cobalt metal (space group No. 225), diffusion of interstitial C, ferromagnetic state, at 1 bar CH4 and 1 bar H2, dilute-solution approximation, ignoring compound formation; r2SCAN + harmonic transition-state theory on rescaled RPBE geometries and vibrations (remark: the same calculation in RPBE missed its lab check on diffusivities; this functional tends to overestimate metals' moments); log10 permeability in atoms/(m·s) at 100 °C: -27.7; log10 permeability in atoms/(m·s) at 400 °C: -2.6; log10 permeability in atoms/(m·s) at 800 °C: 9.3
the reaction O2* → 2 O* on Al-terminated RuAl(100); RPBE//rev-vdW-DF2 (remark: not checked against measurements); ΔrE for separately adsorbed species: -3.48 eV
monolayer of GeSe isostructural with SnS, in a form with no polar shift, on the polar form's lattice; r2SCAN+rVV10 (remark: not checked against measurements; the gap closes away from the polar form, so it's sensitive to the k-mesh); energy referenced to the polar state: 556.00 meV per 4-atom cell
a-In2O3 with interstitial O, at a site where it rests at charge 0 as a peroxide ion, with O bonded to In at 2.24 Å, In at 2.37 Å, In at 2.47 Å, and O bonded to In at 2.28 Å, In at 2.29 Å, In at 2.31 Å; HSE06 (relaxed in HSE06) (remark: a learned potential made the glass; not checked against measurements, and a related check on crystals missed; the RPA puts such levels lower in energy; one site in one model); transition level ε(-2/0) measured down from the CBM: 0.44 eV
4H-SiC(0001), with one OH on each top Si atom, etch step (*C)3Si(OH) + HBr(g) → (*C)3SiBr + H2O(g) (HBr replacing OH), 0.98 nm² cell; r2SCAN+rVV10 (remark: on the hexagonally stacked one of this polytype's two terraces; the saddle covers only a later part of the step; the saddle may be that of another motion); change in outward dipole moment per cell from the initial surface to the transition state: -1.00 e Å
aqueous-phase reaction of OH⁻/N(CH3)4⁺ with the low-k OSG model cluster Si(OSiH3)3–CH3 that breaks the Si–C bond, explicit solvation by 3 extra waters, 1 molar etchant in preassociated form, associative channel; r2SCAN-D4/SMD//B3LYP-D4 (remark: this method missed its lab check); ΔGRC relative to isolated reactants (T = 25 °C): 32.5 kJ/mol; relative Gibbs energy of TS1 (Si-O formation, 25 °C, separated reactants taken as zero): 54.9 kJ/mol; free energy of the adduct intermediate relative to the isolated reactants at 25 °C: 20.6 kJ/mol; G(TS2) − ΣG(isolated reactants) for Si–C bond breaking with H transfer at 25 °C: 128.2 kJ/mol; G_rel of the product complex (25 °C, reference: infinitely separated reactants): -110.2 kJ/mol
first transition state in the aqueous cleavage of the Si-N bond of Si(NH2)3-N(SiH3)2 (a cluster model of silicon nitride) by water (helped by ethylenediamine), 3 further explicit waters, etchant at 1 mol/L, associative path; at this point: Si-O forms and H transfer; B3LYP-D4/C-PCM; silicon–nitrogen separation along the bond to the leaving group: 1.791 Å; absolute value of the imaginary frequency: 855 cm-1; Si-O distance (forming bond): 1.895 Å; angle between the incoming and leaving groups at the reaction center: 87 °
(2×2)-O/Ru(0001) (0.25 ML, hcp hollow), surface Ru atom (bonded to O and 9 Ru, and to N of the adsorbate; 0.9 Å below the adsorbate-free surface's top heavy atom) beside intact adsorbed HfCp(NMe2)3, adsorbate coverage of 0.99 per nm²; r2SCAN ΔSCF on r2SCAN+rVV10 geometries (remark: its lab check passed, but had no case like this); Ru 3d5/2 core-level binding energy relative to EF (calibrated against one experimental peak): 280.14 eV; Ru 3d5/2 chemical shift referenced to the substrate's own Ru 3d5/2 line: 0.14 eV; initial-state contribution to the Ru 3d5/2 core-level shift relative to the substrate peak: 0.14 eV; ΔBE_final(Ru 3d5/2) vs. substrate peak: 0.00 eV
gas-phase dissociative ionization e⁻ + AlH(OSiMe3) → Al(OSiMe3) + H⁺ + 2 e⁻; r2SCAN-D4//ωB97X-D3(BJ) (remark: not checked against measurements); reaction threshold energy from thermochemistry at 0 K: 15.28 eV
α-cristobalite SiO2(101) with 4.9 single silanols per nm², C atom (in a molecule with no bond to the surface; bonded to 2 H, O and C) of intact adsorbed SiMe3(OEt), coverage 0.61 per nm²; r2SCAN+rVV10; shortest C–H bond: 1.09 Å; maximum bond distance r_max(C–H): 1.10 Å; carbon–oxygen bond length: 1.44 Å; C-C bond distance: 1.51 Å; z coordinate relative to the highest non-hydrogen atom of the slab without adsorbate: 1.8 Å
the fcc Cu(111) / hcp Ru(10-10) junction, listed from the bottom up, matched at 10:5 surface cells, strained by up to 1.8%, each crystal's close-packed rows turned from the last one's by 19°; PBEsol (remark: the same calculation in r2SCAN missed its lab check; an idealized interface); work of adhesion between lower Cu and upper Ru: 3.63 J/m2
the gas-phase reaction WCl5(NH3) → WCl5 + NH3; a collision-limit estimate on CCSD(T)//PBE0-D3(BJ) (remark: not checked against measurements; spin-orbit coupling is treated only roughly); upper-limit estimate of log10(k∞ / s⁻¹) at T = 200 °C: 4.4; upper-limit estimate of log10(k∞ / s⁻¹) at T = 300 °C: 6.6; upper-limit estimate of log10(k∞ / s⁻¹) at T = 400 °C: 8.1
interstitial hydrogen near the interface between amorphous ZrO2 and the underlying amorphous SiO2, 1.3 Å from interface 1 in a-SiO2, bonded to 1 O for q = +1 and to 1 Si for q = -1; HISS (remark: one site in one model; the H stays a proton, with its electrons on the stack's own atoms; its depth differs with its charge; the same calculation in HSE06 missed its lab check); effective correlation energy U for defect charge q = 0: -3.05 eV
gas-phase dissociative ionization e⁻ + Fe(CO)3(NCMe) → Fe(CO)3⁺ + MeCN + 2 e⁻, NCMe: acetonitrile; B2GP-PLYP-D3(BJ)//ωB97X-D3(BJ) (remark: not checked against measurements; spin-contaminated); reaction threshold energy from thermochemistry at 0 K: 8.20 eV
N–Si bond cleavage in adsorbed SiN on Rh(111), leaving N* and Si*; rev-vdW-DF2 (remark: this method missed its lab check); intrinsic activation energy of the surface step, from the adsorbed reactant: 0.29 eV
β-Si3N4 (space group P63/m), Ge on Si's site next to P on Si's site, charge -1, atom: P with 3 N at 1.73 to 1.77 Å, part of the defect; r2SCAN; ground-state partial charge on phosphorus from Bader analysis: 2.03 e
c-boron nitride, substitutional P impurity at the B site (P_B), q = +1, 1 unpaired spin, without phonon-carrier scattering; r2SCAN + T-matrix and Boltzmann transport (remark: this method missed its lab check on dopants that give free carriers; the defect's scattering is probably a little low; leaves out scattering by the defect's spin or reorientation); n_defect for a 10% reduction in κL at 300 K: 7.7e+18 cm^-3; n_defect for a 50% reduction in κL at 300 K: 1.4e+20 cm^-3
amorphous hydrogenated silicon carbonitride (a-SiCN:H) containing 39 at.% hydrogen (Si36N22C28H54 model), reaction Si-N + CH3OH → Si-OCH3 + H-N of one molecule with one Si-N bond, averaged over 3 representative bonds; r2SCAN+rVV10 (remark: this method missed its lab check on reaction energies; the glass is a bond-switching model; at some sites the attacked bond doesn't fully break); net reaction energy E_rxn (reference: molecule in vacuum and empty glass matrix, negative values favorable): 0.90 eV
InGaZnO4 (amorphous), O atom (bonded to 3 In and 1 Ga; 2.78 Å from the defect) at interstitial H (charge +1; as a hydroxyl; nearest metals In at 2.6 Å, In at 2.6 Å, In at 2.8 Å, Ga at 3.3 Å and In at 3.3 Å); r2SCAN (remark: such values missed their lab check; a learned potential made the glass); electric quadrupole coupling constant C_Q of the O-17 nucleus: 1.99 MHz; EFG asymmetry parameter η: 0.17
gaseous Ru(O2CH), name: (formato)ruthenium; ωB97M-V//ωB97X-D3(BJ); Ru 4d contribution to the orbital from which the electron is removed in vertical ionisation: 97 %; rms radius of the hole orbital for vertical ionization: 1.1 Å
regular near-interfacial C-C bond in SiO2-on-4H-SiC model 4 (polar basal planes), 1.1 Å into the 4H-SiC from interface 1, the Si face, (0001), of 4H-SiC against SiO2, total charge 0, reaction: C-C + NH3 → C-NH2 + H-C; HSE06 + transition-state theory with a kT/h prefactor (remark: one path at one site in one model; not checked against measurements); log10 of the forward rate constant (s⁻¹) from the ZPE-corrected barrier at 125 °C: -28.7; log10 of the forward rate constant (s⁻¹) from the ZPE-corrected barrier at 400 °C: -11.5; log10 of the ZPE-corrected reverse rate constant in s⁻¹ at 125 °C: -13.7; log10 of the ZPE-corrected reverse rate constant in s⁻¹ at 400 °C: -2.6
gas-phase dissociative electron attachment e⁻ + Si(iBu)Cl2 → SiCl2⁻ + iBu; r2SCAN-D4//ωB97X-D3(BJ) (remark: not checked against measurements); reaction threshold energy from thermochemistry at 0 K: 0.68 eV
diamond cubic Si (space group Fd-3m), Ti migration by the interstitial mechanism, path: the lowest for long-range travel, charge +1; r2SCAN (remark: this method missed its lab check); migration barrier at a hydrostatic volumetric strain of -1.5%: 2.023 eV; migration barrier at a hydrostatic volumetric strain of +1.5%: 1.863 eV; lowest migration barrier over all orientations under -2% biaxial strain in the (001) plane: 2.024 eV; lowest migration barrier over all orientations under +2% biaxial strain in the (001) plane: 1.764 eV; diffusion barrier for the most favourable orientation under uniaxial [110] loading, strain -1%: 1.934 eV; diffusion barrier for the most favourable orientation under uniaxial [110] loading, strain +1%: 1.866 eV
hydroxylated bixbyite Y2O3(111) substrate with 3.1 × 10¹⁴ bridging OH groups/cm², C atom (in C6H6N; bonded to H and 2 C; C-C 1.38 to 1.40 Å; one of 2 alike) of the adsorbed product of the step OH* + aniline → NHPh* + H2O, adsorbate coverage of 0.52 per nm²; r2SCAN ΔSCF on r2SCAN+rVV10 geometries (remark: its lab check passed, but had no case like this; the product may have lower forms); C 1s core-level binding energy (CLBE, from the surface's pre-adsorption vacuum level, aligned to one measured peak): 288.95 eV
the reaction CCCCC* → CCCC* + C* on Ni/Si-terminated NiSi(111); r2SCAN+rVV10//rev-vdW-DF2 (remark: the same calculation in rev-vdW-DF2 missed its lab check; the surface itself rearranges); intrinsic activation energy of the surface step, from the adsorbed reactant: 1.88 eV
hydrolysis of the Si–O bond in the SiO2 cluster model Si(OSiH3)(OH)F-OSiH3 by H2O in aqueous solution, pure water, 3 explicit water molecules added, via the associative pathway; LC-ωPBE-D3(BJ)/SMD//B3LYP-D4 (remark: this method missed its lab check); largest free energy barrier at 25 °C measured from the reactants or any preceding minimum: 56.0 kJ/mol; log10 of the per-bond transition state theory rate in s⁻¹ at 25 °C in pure H2O: 3.0
intermediate of the gas-phase ligand exchange Ru(EtCp)(dmpd) + Al(CH3)3 → Ru(EtCp)(CH3) + Al(dmpd)(CH3)2, singlet, with both the old and the new bonds; dmpd: 2,4-dimethylpentadienyl; ωB97X-D3(BJ); ruthenium–carbon distance for the bond that the reaction cleaves: 2.07 Å; ruthenium-carbon bond order from Mayer analysis for the bond that the reaction breaks: 1.89; aluminum–carbon distance for the bond that the reaction cleaves: 2.15 Å; aluminum-carbon bond order from Mayer analysis for the bond that the reaction breaks: 0.50; d(Ru–C) for the bond formed by the reaction: 2.22 Å; Mayer bond order of the new Ru–C bond made by the reaction: 0.64
amorphous In-Ga oxide (In:Ga = 1:5), O atom (bonded to 3 Ga at 1.87 to 1.98 Å), defect-free, quenched sample 2; LAK on r2SCAN geometries (remark: such values missed their lab check; a learned potential made the glass); electric quadrupole coupling constant C_Q of the O-17 nucleus: 4.37 MHz
wurtzite Al0.75Sc0.25N(0001) sandwiched between short-circuited B-terminated ZrB2(0001) electrodes, 8-cation-layer monodomain film, minority cations ordered in zigzag chains, sharp interfaces, AlB2-structure ZrB2 electrodes strained to the film lattice; LDA on r2SCAN+rVV10 geometries (remark: the same calculation in HSE06 missed its lab check); n-type SBH (polarization away from the interface): 1.40 eV; Schottky barrier for electrons ΦBn (P toward the contact): 2.48 eV; depth of the valence-band maximum below the electrode Fermi level (P away from the interface): 2.30 eV; hole Schottky barrier height with polarization pointing toward the interface: 1.22 eV
reaction Al(CH3CH(CH2)CH3)3* → Al(CH3CH(CH2)CH3)2* + CH3CH(CH2)CH3* on Al-terminated θ-CuAl2(001); RPBE//rev-vdW-DF2 (remark: this method puts whole depositions too far uphill); ΔrE for separately adsorbed species: -0.52 eV
wurtzite Al0.67Sc0.33N alloyed with Zn and Ti at 4.17% and 4.17% of the cation sites, respectively, zero external stress, single Al28Sc16Ti2Zn2N48 SQS cell, concerted ferroelectric switching via layered hexagonal geometry; r2SCAN+rVV10; volume per cation at the transition state: 22.29 Å^3; c/a ratio at the transition state: 1.299; calculated band gap Eg (at the transition state): 1.63 eV
Si0.5Ge0.5(100)-(2×1), with one Cl on each dimer atom, Si2H6 adsorbed, 1.22 nm² cell; transition-state theory on optB88-vdW//r2SCAN+rVV10 (remark: not checked against measurements; a lower, reacted state exists; one random arrangement of the alloy); decadic logarithm of the molecular desorption rate constant in s⁻¹ at 150 °C: 12.1; decadic logarithm of the molecular desorption rate constant in s⁻¹ at 250 °C: 12.6; decadic logarithm of the molecular desorption rate constant in s⁻¹ at 350 °C: 13.0; decadic logarithm of the molecular desorption rate constant in s⁻¹ at 450 °C: 13.2